First-principles data

According to B3PW91, LaScTe<sub>3</sub> (lanthanum scandium telluride) [P3m1, No. 156] has a calculated band-gap energy of 1.97 eV. At the HSE06 level, an ultrathin sheet of Ge<sub>2</sub>PBr shows a calculated band-gap energy of 1.74 eV.